Calculated properties

Compound & Symmetry & Case & Method & Result \\
\hline
Sc2Pd3Ag3 & Pmmm & (001) surface, sites: 1 & RPA, on RPBE's structures & RPA adsorption energy of H -0.38 eV \\
BaPt & P63/mmc & (10-10) surface & RPA, on RPBE's structures & RPA adsorption energy of H -0.44 eV \\
Pt4Ag & R-3m & (0001) surface, sites: 2 & RPA, on RPBE's structures & RPA adsorption energy of H -0.40 eV; CO adsorption energy (RPA) -1.25 eV; E$_{ads}$(H) − E$_{ads}$(CO) (RPA) 0.86 eV \\
Sr$_3$Pd$_3$In & Cmcm, no. 63 & (001) facet & RPA, on RPBE's structures & RPA adsorption energy of H -0.61 eV \\